When a germanium atom occupying a vanadium lattice site in cubic cesium vanadium chloride (CsVCl6) (space group F-43m) (1 of 4 replaced) is calculated with PET-OMat-S (machine-learned potential), the substitution energy is 2.61 eV.
When a cadmium atom occupying an indium lattice site in monoclinic Sr-Mg-In compound Sr3MgIn (space group C2/c) (1 of 6 replaced) is calculated with PBEsol, the substitution energy is 0.43 eV.
We ran PBEsol on a tantalum atom occupying a strontium lattice site in rhombohedral Sr-Ca-Pt compound SrCa2Pt9 (space group R-3m) (1 of 4 replaced) and found that its substitution energy is 2.47 eV.
When a cobalt atom occupying a nickel lattice site in rhombohedral barium nickel oxide (Ba3NiO4) (space group R-3c) (1 of 4 replaced) is calculated with r2SCAN (remark: doubtful: the run may have ended in a false, metastable or unconverged electronic or spin state), the substitution energy is -0.09 eV.
When a tin atom occupying a tellurium lattice site in tetragonal CdCu2GeTe4 (space group I-42m) (1 of 16 replaced) is calculated with WC (remark: doubtful: it includes the strain energy of another functional's geometry), the substitution energy is 1.00 eV.
When a lanthanum atom occupying a strontium lattice site in hexagonal Sr-Pt-Zn compound SrPt2Zn3 (space group P6/mmm) (1 of 6 replaced) is calculated with r2SCAN, the substitution energy is -0.54 eV.
We ran PET-MAD-S 1.6 (machine-learned potential) on an indium atom occupying a gallium lattice site (12-fold site) in monoclinic yttrium gallium nitride (Y7Ga3N2) (space group P2/m) (1 of 6 replaced) and found that its substitution energy is -0.30 eV.
We ran PET-OMat-S (machine-learned potential) on a gallium atom occupying an aluminum lattice site (next to 9 Al and 3 Cr) in rhombohedral Cr-Al compound Cr5Al8 (space group R3m) (1 of 16 replaced) and found that its substitution energy is 0.22 eV.
When a phosphorus atom occupying a tellurium lattice site in CdI2-type PdTe2 (1 of 18 replaced) is calculated with r2SCAN, the substitution energy is 0.83 eV.
When a bismuth atom occupying a tellurium lattice site in monoclinic Mo2ReS5Te (space group Cm) (1 of 4 replaced) is calculated with HSE06+D3(BJ) (remark: doubtful: it includes the strain energy of another functional's geometry), the substitution energy is -0.22 eV.
We ran r2SCAN on a zinc atom occupying a molybdenum lattice site (site 2 of 2) in beta-MgMoO4 (space group C2/m) (1 of 4 replaced) (remark: doubtful: the cell isn't fully relaxed) and found that its substitution energy is 10.69 eV.
We ran PBEsol on a potassium atom occupying a hafnium lattice site in tetragonal hafnium germanide (Hf2Ge) (space group I4/mcm) (1 of 16 replaced) and found that its substitution energy is 5.12 eV.
We ran vdW-DF3-opt1 on Zr substituting for Ta (12-fold site) in Ta3B2 (space group P4/mbm) (1 in 24) (remark: doubtful: it includes the strain energy of another functional's geometry) and found that its substitution energy is 0.91 eV.
We ran SevenNet-0 (machine-learned potential) on a phosphorus atom occupying a tellurium lattice site (site 2 of 2) in monoclinic Ge8SSe5Te2 (space group Pm) (1 of 4 replaced) (remark: doubtful: it includes the strain energy of another functional's geometry) and found that its substitution energy is 0.34 eV.
When a rhenium atom occupying a tungsten lattice site in monoclinic tungsten aluminum oxide (WAlO4) (space group C2/m) (1 of 6 replaced) is calculated with PBEsol (remark: doubtful: two programs disagree under PBEsol), the substitution energy is 1.88 eV.
We ran PBEsol on a copper atom occupying a nickel lattice site in tetragonal Ir-Ni compound IrNi2 (space group I4/mmm) (1 of 18 replaced) and found that its substitution energy is 0.22 eV.
We ran BEEF-vdW on a bismuth atom occupying a manganese lattice site in hexagonal francium manganese chloride (FrMnCl3) (space group P63/mmc) (1 of 6 replaced) (remark: doubtful: it includes the strain energy of another functional's geometry) and found that its substitution energy is 2.32 eV.
We ran rVV10 on Sb substituting for Te (next to 1 Ga and 2 In) in InGa7Te2Se6 (space group P1) (1 in 4) (remark: doubtful) and found that its substitution energy is 0.95 eV.
When a titanium atom occupying a scandium lattice site in tetragonal yttrium scandium arsenide (Y4ScAs5) (space group I4/m) (1 of 4 replaced) is calculated with BEEF-vdW (remark: doubtful: it includes the strain energy of another functional's geometry), the substitution energy is 1.52 eV.
We ran LDA on Cd substituting for Zn (site 1 of 2) in Zn2In2S5 (space group R3m) (1 in 8) (remark: doubtful: it includes the strain energy of another functional's geometry) and found that its substitution energy is 0.60 eV.
When a gallium atom occupying a zinc lattice site in tetragonal zinc bromide (ZnBr2) (space group I-42d) (1 of 10 replaced) is calculated with PET-OMat-S+D3(BJ) (machine-learned potential), the substitution energy is 1.03 eV.
When a niobium atom occupying a zirconium lattice site in AlB2-type B2Zr (1 of 8 replaced) is calculated with PBEsol, the substitution energy is 0.84 eV.
We ran rev-vdW-DF2 on an indium atom occupying a silicon lattice site in tetragonal barium platinum silicide (Ba2Pt5Si) (space group I4mm) (1 of 4 replaced) (remark: doubtful: it includes the strain energy of another functional's geometry) and found that its substitution energy is 1.60 eV.
When an yttrium atom occupying a strontium lattice site in triclinic Sr-Mg-Bi compound SrMg2Bi2 (space group P-1) (1 of 5 replaced) is calculated with TM (remark: doubtful: it includes the strain energy of another functional's geometry), the substitution energy is 1.37 eV.
When a zinc atom occupying a magnesium lattice site (site 1 of 3) in monoclinic Ca-Mg-Al compound Ca6Mg5Al (space group C2/m) (1 of 10 replaced) is calculated with HSE06 (remark: doubtful: it includes the strain energy of another functional's geometry), the substitution energy is -0.13 eV.
We ran HSE06 on Ta substituting for Mo in MoP (space group P3m1) (1 in 18) and found that its substitution energy is -0.38 eV.
We ran MACE-MPA-0 (machine-learned potential) on an indium atom occupying a silver lattice site in cubic Dy-Ag-Cu compound DyAgCu4 (space group F-43m) (1 of 4 replaced) and found that its substitution energy is -0.21 eV.
We ran PET-OMat-S (machine-learned potential) on P substituting for C (next to 4 Ge) in Ge6Si5C3 (space group Cm) (1 in 6) and found that its substitution energy is -1.46 eV.
When Br substituting for Se (site 2 of 3) in BaSe3 (space group P21212) (1 in 24) is calculated with LDA (remark: doubtful: it includes the strain energy of another functional's geometry), the substitution energy is -1.28 eV.
When a phosphorus atom occupying a boron lattice site in tetragonal tungsten boride (W2B) (space group I4/mcm) (1 of 8 replaced) is calculated with r²SCAN+SOC, the substitution energy is 0.97 eV.
We ran PET-OMat-S (machine-learned potential) on an arsenic atom occupying an antimony lattice site in orthorhombic Ge2Nb5Sb (space group Fmmm) (1 of 4 replaced) and found that its substitution energy is -0.69 eV.
When a tungsten atom occupying a niobium lattice site (next to 8 Nb) in cubic Nb-Mo compound Nb9Mo7 (space group Pm-3m) (1 of 18 replaced) is calculated with HSE06, the substitution energy is -0.10 eV.